Calculated properties

When a (001)-oriented LiAg₂ surface (P2/m) (6.7 Å slab) is calculated with r²SCAN, the computed VBM–CBM gap is 0.00 eV.